Computed values

## cubic PdNiSb in F-43m
HSE results
theoretical electronic band gap: 0.00 eV

## monoclinic Ag2HgSiSeTe3(010) in Cm, 13.1 Å thick
HISS results
remark: doubtful: it includes the strain energy of another functional's geometry
surface energy: 0.32 J m-2

## cubic BaSi2 in P4332, As on the Si site (AsSi), 1/16 substitution
r²SCAN+D3(BJ) results
remark: doubtful: the moment doesn't fit the electron count, so bands are partly filled on this k-mesh
total spin moment per cell: 0.758 μB
largest local magnetic moment (spin contribution): 0.057 μB

## orthorhombic TaPt2(001) in Cmcm, 9.5 Å thick
r²SCAN results
surface energy: 1.98 J m-2

## PdCuAgAu5 in C2/c
GGA-PBEsol results
remark: doubtful: it relaxed to a cell whose proportions differ from the given one's by over 8%
formation energy from the elements: -0.05 eV per atom

## rhombohedral Ga3AlN2P2(11-20) in R3m, 3.5 Å thick
DFT-LDA results
theoretical minimum direct energy gap: 2.375 eV

## Ni4Cu3Al in I4/mmm, (100) surface, 7.2 Å film
EAM (force field) results
surface energy: 1.59 J m-2

## monoclinic In2ZrF6(010) in C2/m, 11.6 Å thick
HSE12s results
theoretical minimum direct energy gap: 3.993 eV

## orthorhombic SiGe in Pmm2, neutral Si-site vacancy (VSi) (site 4 of 5), 64-atom simulation cell, Ge-rich chemical potentials
LAK results
remark: doubtful: it includes the strain energy of another functional's geometry
ΔE_f: 3.68 eV

## orthorhombic TiSi(100) in Cmmm, 12.6 Å thick
r²SCAN+rVV10 results
remark: doubtful
density of electronic states g(E) within roughly 0.2 eV on either side of the Fermi level: 0.554 states/eV per atom

## Mo4AlSi3Ge4 in Imm2
r²SCAN results
formation energy from the elements: -0.25 eV per atom

## tetragonal Ti3CuZn2 in P4/mmm, neutral H interstitial (H_{i}), relative to the pure elements, supercell of 24 atoms
optPBE-vdW results
remark: doubtful: it includes the strain energy of another functional's geometry
ΔE_f: -0.34 eV

## tetragonal FeAlGe(001) in P4/nmm, 5.5 Å thick
mTASK results
density of electronic states g(E) within roughly 0.2 eV on either side of the Fermi level: 0.657 states/eV per atom

## trigonal Cs2TaBr6 in P-3m1
r²SCAN+SOC results
average volume per atom: 35.3 Å³/atom

## tetragonal TiRu3Al2 in P4/mmm
AM05 results
density of electronic states g(E) within roughly 0.4 eV on either side of the Fermi level: 0.648 states/eV per atom

## orthorhombic Y2NiPdAs2 in Pmc21
SevenNet-l3i5 (machine-learned potential) results
shear modulus (VRH average): 35.06 GPa
E_Hill: 94.06 GPa
highest zone-center phonon frequency of the computed cell: 242.3 cm^-1
ν_H: 0.341
longitudinal sound velocity v_l (polycrystalline): 4.560 km/s
isotropic aggregate V_S: 2.238 km/s